Simulation summary

Ti3WN6 (R3, #146) by r²SCAN → energy of formation -1.2 eV per atom
La2AlCr2N5 (P-1, #2) by r²SCAN → energy of formation -1.2 eV per atom
TlFeO2 (P63mc, #186) by r²SCAN → energy of formation -1.3 eV per atom
Cs8In6Si7O26 (P1, #1) by r2SCANh → energy of formation -2.3 eV per atom
scheelite-type SrMoO4 by r²SCAN → energy of formation -2.8 eV per atom [experiment: formation enthalpy -1561.1 kJ/mol (298 K)]
Ag2ZnSiS4 (I-4) by r2SCANh → energy of formation -0.7 eV per atom
NiPd8Be7 (Pm-3m) by r²SCAN → energy of formation -0.5 eV per atom
Sr4O2(SO4)S (P1, #1) by r²SCAN → energy of formation -2.5 eV per atom